Calculated properties

a-SiO2 with 4.1 surface OH sites per nm², band of the Si-O stretch of OH bonded to Si (mixed with the motion of the slab's own bonds; the lower in wavenumber of 2 such; one mode per cell) at the reacting site after the step O-H* + O-HfI3* → (O)2HfI2* + HI (earlier: HfI4 binds at O-H and loses I as HI), slab model with a cell area of 1.5 nm² / r2SCAN+rVV10 (remark: such values missed their lab check in r2SCAN+rVV10; one small patch, and a learned potential made the glass; the product may have lower forms) / ω_harm 952 cm⁻¹ / harmonic freq. (deuterated, H → D) 929 cm⁻¹
Ru(0001) (clean), gain peak (mostly the symmetric C-H stretch of CH3 bonded to C) in the infrared difference spectrum (after less before, reacting groups only, field normal to the surface, 20 cm-1 line width) of the step AlMe2(OiPr) → AlMe(OiPr)* + Me*, slab model with a cell area of 1.0 nm² / r2SCAN+rVV10 (remark: such values missed their lab check in r2SCAN+rVV10; the product may have lower forms) / ω_harm 3020 cm⁻¹
bare Mo(110), band of the antisymmetric deformation of CH3 bonded to In and Mo (the higher in wavenumber of 2 such; one mode per cell) at the reacting site after the step InMe3 → InMe2* + Me*, 1.1 nm² cell / rev-vdW-DF2 (remark: such values missed their lab check in r2SCAN+rVV10; the product may have lower forms) / ω_harm 1373 cm⁻¹
Ir(111) (clean), band of the bend of CH bonded to two C and Ir (mixed with the bend of CH bonded to two C and Pt; the 2nd highest in wavenumber of 6 such; one mode per cell) at the reacting site after the step Pt(MeCp)Me3 → Pt(MeCp)Me2* + Me*, slab model with a cell area of 1.0 nm² / PBEsol (remark: such values missed their lab check in r2SCAN+rVV10; other bonds also changed, which the equation doesn't show; the product may have lower forms) / ω_harm 1187 cm⁻¹